Simulation summary

formula & space group & theory & result \\
\hline
InAlAsP & Cm, No. 8 & r2SCAN meta-GGA & ρ 4.253 g/cm^3; average nearest-neighbor distance 2.437 Å; cell length a 21.25 Å; cell length b 4.078 Å; unit cell dimension c 6.697 Å; β (conventional cell) 90.20 degrees \\
AgAlO2 & C2/m & GGA-PBEsol & ρ 6.672 g/cm^3; average nearest-neighbor distance 2.079 Å; average distance from Ag to its 6 nearest neighbors 2.558 Å \\
Sc4CuAgAl2 & P4/mmm, No. 123 & DFT-LDA & ρ 4.641 g/cm^3; average nearest-neighbor distance 2.848 Å; average distance from Cu to its 8 nearest neighbors 2.830 Å; average distance from Ag to its 8 nearest neighbors 2.902 Å \\
ZnCdGa4O8 & F-43m & GGA-PBEsol & ρ 6.316 g/cm^3; average nearest-neighbor distance 2.005 Å; cell length a 8.504 Å; average distance from Cd to its 4 nearest neighbors 2.102 Å; average distance from Zn to its 4 nearest neighbors 2.016 Å \\